Simulation summary

crystal	space group	system	functional	remark	result
(20-27) symmetric tilt boundary about the [1-210] axis in hexagonal close-packed Ru	-	-	PBEsol	not checked against measurements; a lower structure may exist; the work of separation may be too high; may not be converged; the cut leaves faces that lie above the crystal's plain ones	work of separation per unit area 5.67 J/m²
monoclinic Ga2O3	-	Cu_i, charge +1, no free-carrier scattering, 1e20 defects/cm³, averaged over directions	r2SCAN + T-matrix and Boltzmann transport	this method missed its lab check on dopants that give free carriers; the defect's scattering is probably a little low	κph at T = 200 K 23.8 W/(m K); κph at T = 400 K 11.7 W/(m K); κph at T = 600 K 7.85 W/(m K)
baddeleyite-type HfO2	-	Ag_i, charge +1	r²SCAN	-	Bader charge of one O atom 4.4 Å from the defect center -1.34 e
a 5-layer stack of InSe in AbbA CaaC AbbA CaaC AbbA stacking	-	sites lettered from the bottom, anions in capitals	r2SCAN+rVV10	not checked against measurements	difference in mean electrostatic potential at the atomic sites (layer 5 minus layer 4, counted from the bottom) -16.2 mV; number of electrons transferred per unit area from layer 4 to layer 5 above it 0.45 ×10¹² cm⁻²
Si(111) with every top Si atom bearing a single H	-	etch step (*Si)SiHF2 → *SiF + SiHF(g) (SiHF leaving), 1.15 nm² cell	ωB97M-V//r2SCAN+rVV10 with a CCSD(T) cluster correction	r2SCAN+rVV10 missed its lab check on desorption	reaction energy to the separated products 2.75 eV
monoclinic ZrO2	-	S_O, charge 0, on the O site with 3 Zr at 2.05 to 2.16 Å, atom: O with 4 Zr at 2.10 to 2.27 Å, 4.3 Å from the defect	r²SCAN	-	ground-state q_Bader(O) -1.34 e; Bader charge difference Δq of O (defective minus pristine crystal) 0.02 e
InGaZnO4	P2/m	Li on Zn's site, Ga and Zn ordered in rows, charge +1, spin 1, about C1 symmetry, nucleus: In with 6 O at 2.15 to 2.26 Å, 3.09 Å from the atom with the most spin	HSE06	the isotropic part lacks core polarization	¹¹⁵In HFC tensor principal value closest to zero -18.5 MHz; ¹¹⁵In A-tensor principal component (middle in magnitude) -19.0 MHz; A(¹¹⁵In) principal value (largest in magnitude) -19.9 MHz
amorphous InGaZnO_x (In/Ga/Zn molar ratio 5/1/3)	-	O atom (bonded to 3 In and 1 Zn; to 2 In and 1 Zn without the defect; 3.32 Å from the defect) at an O vacancy (charge 0; the missing O was bonded to 4 In; nearest metals In at 1.7 Å, In at 1.9 Å, In at 2.1 Å, In at 2.6 Å and Zn at 3.2 Å)	r²SCAN	not checked against measurements; a learned potential made the glass; it may ionize in a larger cell; with the core hole its sign may differ	O 1s binding energy shift without final-state effects, relative to the O average in the defect-free film 0.13 eV; O 1s BE shift (initial state only, same atom, defective minus pristine) 0.21 eV
dangling bond on a silicon atom with two Si and one O nearest neighbors, in the vicinity of the SiO2/Si(001) interface	-	1.2 Å into the Si from interface 1, total charge 0, reaction: Si• + H2O → Si-OH + H	LC-ωPBE	one path at one site in one model; the released atom ends up bonded, not free; an end point may not be fully relaxed; the path dips below its start; not checked against measurements	EIS relative to neutral DB + H2O(g) -0.16 eV
Al(CH3)3I* → Al(CH3)3* + I* on Mo(111)	-	-	RPBE//rev-vdW-DF2	-	Ea from the adsorbed reactant 0.24 eV
amorphous SiO2 with 4.1 OH/nm²	-	reaction [C4H9O3P]H* + Hf(OtBu)4 → [C4H9O3P]Hf(OtBu)3* + tBuOH (Hf(OtBu)4 = tetrakis(tert-butoxo)hafnium) at a full inhibitor layer of butylphosphonic acid (bound by BuPO3H2 + OH* → PC4H10O3* + H2O; 3.4 per nm²), 1.45 nm² cell	ωB97M-V//r2SCAN+rVV10	not checked against measurements; a chelated product may be lower; one patch of a glass that a learned potential made; the slab has a lower form	reaction energy from the separated reactants to the adsorbed products -1.30 eV; net reaction energy with reactants and products at infinite separation -1.43 eV
Si–Ge bond oxidation in SiH(GeH3)2-GeH3 (SiGe cluster model) by aqueous H2O2	-	3 further explicit waters, etchant at 1 mol/L, one-step oxidation	r2SCAN-D4/SMD//B3LYP-D4	this method missed its lab check; ωB97M-V's barriers for Ge and SiGe are far above those from measured etch rates	maximum Gibbs energy rise from the reactants or any minimum to a later transition state at 25 °C 87.8 kJ/mol; log10 k (Eyring, per bond, k in s⁻¹, 25 °C, 1 M etchant) -2.6
gas-phase Si2H6 activation by W(CO)5 through oxidative addition to yield W(SiH3)2(CO)5	-	-	PW6B95-D3(BJ)//ωB97X-D3(BJ) (ωB97X-V for some structures)	the same calculation in ωB97M-V missed its lab check on activation energies	activation enthalpy ΔH‡ at 298 K for the singlet pathway from isolated reactants -27.9 kJ/mol
fluorinated w-ZnO(10-10) (11.9 F/nm²)	-	reaction Zn* + 2 F* + pyridine(g) → Zn vacancy + ZnF2(py)(g) (py = pyridine) at a top Zn atom (originally bonded to 4 F and 1 O), 1.34 nm² cell	ωB97M-V//r2SCAN+rVV10	not checked against measurements; the surface is metastable, as it has a lower form	ΔE_rxn per atom removed (overall reaction) 1.53 eV
CdSe	F-43m, No. 216	extrinsic SF on (111)	r²SCAN	not checked against measurements	fault energy per unit area -1.2 mJ/m²; unrelaxed fault energy -1.1 mJ/m²
[WO2(C6H5O7)(OH)]²⁻ in aqueous solution	-	distorted octahedral, singlet, ligand bound by 1 alcohol O and 2 carboxyl O, protonated at carboxyl O; ligand, in any protonation state: citrate	ωB97M-V/SMD//B3LYP-D4 with no outer waters	-	IAO partial charge of W 2.04 e; intrinsic atomic orbital charge on the citrate ligand -2.05 e; net charge of the coordinated OH group in the intrinsic atomic orbital basis -0.44 e; average net charge per oxo ligand from IAO population analysis -0.77 e; most positive H atomic charge (IAO) 0.403 e
substitutional N at the O site in amorphous In2O3	-	at an O site originally bonded to In at 2.12 Å, In at 2.12 Å, In at 2.18 Å, In at 2.25 Å	HSE06	a learned potential made the glass; not checked against measurements, and a related check on crystals missed; one site in one model	trap level Et − Ev (-1/+1) 1.40 eV
one Ir atom on suspended single-layer 1T-PtSe2 with a closest-spaced pair of V_Se, one per face	-	where it lands, in a periodic sheet of 46 atoms	r2SCAN+rVV10	-	HOMO level, with the atom-side vacuum level as zero -5.45 eV; LUMO energy relative to the vacuum level on the atom's side -4.73 eV
short-circuited Pt(110)/wurtzite AlN(0001)/Pt(110) capacitor	-	8 cation planes thick, fcc Pt strained to fit the film, abrupt single-domain model	LDA on r2SCAN+rVV10 geometries	not checked against measurements; an electrode reconstructed	electric field in the film perpendicular to the interfaces (positive in the polarisation direction) -0.9 MV/cm
low-k organosilicate glass (SiCOH) with a 2:3 CH3:Si ratio (Si27C18O45H54 supercell)	-	one H2O molecule, at one cell's lowest site, centred 1.96 Å from the nearest atom of the undisturbed glass, closest contact H to O 2.15 Å	rev-vdW-DF2 on r2SCAN+rVV10 geometries	not checked against measurements; the glass is a bond-switching model	binding energy of the dissolved species in the host (free gas as zero, negative if bound) -0.44 eV
(100) surface of Si0.5Ge0.5 in the 2×1 reconstruction with one H at each end of every dimer	-	etch step (*Ge)2(*GeH)SiH + H(g) → (*Ge)(*GeH)SiH2 + *Ge• (H• breaking the Si-Ge back bond, from the Si side), at a site with one Si that starts bonded to H at 1.49, Ge at 2.38, Ge at 2.39 and Ge at 2.45 Å, whose 2.39 Å bond breaks, 1.22 nm² cell	r2SCAN+rVV10	one random arrangement of the alloy	change in outward dipole moment per cell from the initial surface to the adsorbed products -0.04 e Å
gas-phase dissociative electron attachment e⁻ + OMCTS → C8H23O4Si4 (SMILES [CH2][Si]1(C)O[Si](C)(C)O[Si](C)(C)O[Si](C)(C)O1) + H⁻	-	parent molecule: octamethylcyclotetrasiloxane	ωB97M-V//ωB97X-D3(BJ)	not checked against measurements	thermodynamic threshold (T = 0 K) 3.58 eV
Al-doped ferroelectric orthorhombic ZrO2 (Pca2_1, 12.5% of cation sites) with charge-compensating vacancies on 3.12% of the O sites and the dopants successively filling adjacent cation planes perpendicular to the a axis	-	stress-free, Zr28Al4O62 cell	r2SCAN+rVV10	not checked against measurements; the polar phase is strongly distorted	Hill-averaged bulk modulus 200 GPa; modulus of rigidity (Hill average) 81 GPa
HN(CH3)2* → CH3NHCH2* + H* on Ni(111)	-	-	rev-vdW-DF2	this method missed its lab check	Ea from the adsorbed reactant 0.83 eV; saddle-point energy with respect to the gaseous reactant -0.36 eV
pair of neutral N and Tl atoms in vacuum	-	lowest electronic state found, relative to the separate atoms	scalar-relativistic ωB97M-V	not checked against measurements	interaction potential at an internuclear distance of 0.5 Å 902.3 eV; interaction potential at an internuclear distance of 0.6 Å 501.9 eV; interaction potential at an internuclear distance of 0.7 Å 288.7 eV
V_Ga + H near the interface of an amorphous Al2O3 film on amorphous InGa3Zn2O8	-	2.2 Å into the amorphous InGa3Zn2O8 from interface 1	r²SCAN	one site in one model; the defect moves or rebonds away from this site; not checked against measurements	hydrogen binding energy (positive when bound, relative to the free atom) for a charge-conserving reaction at q = -2 4.71 eV; hydrogen binding energy (positive when bound, relative to the free atom) for a midgap Fermi level in amorphous InGa3Zn2O8 4.54 eV; E_bind of H (isolated-atom reference, positive = stable against loss of the atom), EF at the amorphous InGa3Zn2O8 CBM 3.69 eV
the reaction cyclo[CH(SiI3)CHCHCHCH]* → (Cp)* + SiI3* on Si-terminated TiSi(210) (axes b < c < a)	-	-	harmonic transition-state theory on r2SCAN+rVV10//rev-vdW-DF2	the same calculation in rev-vdW-DF2 missed its lab check on barriers; close to its periodic image, so may depend on the cell's size	log10 kf(200 °C) in s⁻¹ 5.4; log10 kf(300 °C) in s⁻¹ 6.6; log10 kf(400 °C) in s⁻¹ 7.4; log₁₀ of the surface reaction probability per collision from the gas phase at 300 °C 0.0
polar orthorhombic (space group No. 29) Hf0.5Zr0.5O2 co-substituted with Y (3.12% of cation sites) and Ga (3.12% of cation sites) plus compensating O-site vacancies (1.56% of O sites)	-	stress-free, one quasi-random Hf15Zr15YGaO63 cell, uniform polarization reversal through the tetragonal structure	PBEsol	the same calculation in r2SCAN+rVV10 missed its lab check; real films switch at far lower fields	homogeneous-switching coercive field from the path's steepest slope, forward 9.1 MV/cm; intrinsic coercive field for backward switching, from the steepest slope of the energy path 6.2 MV/cm
HfNi2Si2	I4/mmm, No. 139	r2SCAN structure	PBEsol	-	Sharvin conductance per unit area through the (001) plane 0.911 ×10¹⁵ S/m²; Sharvin conductance per unit area through the (100) plane 0.701 ×10¹⁵ S/m²; Sharvin conductance per unit area through the (110) plane 0.670 ×10¹⁵ S/m²; Sharvin conductance per unit area through the (101) plane 0.746 ×10¹⁵ S/m²; Sharvin conductance per unit area through the (111) plane 0.681 ×10¹⁵ S/m²
gaseous IrMe(CO)4	-	name: tetracarbonyl(methyl)iridium	ωB97X-D3(BJ)	-	ZPE 1.913 eV
Σ5 (310)[001] symmetric tilt coincidence-site-lattice boundary in CsCl-type IrAl with Cu occupying the Ir site	-	one solute atom per 0.85 nm²	r²SCAN	not checked against measurements	segregation energy at the most stable site, relative to a substitutional site in bulk IrAl (negative = favorable segregation) -0.44 eV
N_O defect in a-In-Ga-O (In/Ga = 3/1)	-	at an O site originally bonded to In at 2.13 Å, In at 2.21 Å, In at 2.31 Å, In at 2.64 Å	r²SCAN	a learned potential made the glass; not checked against measurements, and a related check on crystals missed; a single hole may be bound too weakly; one site in one model	U_eff 0.70 eV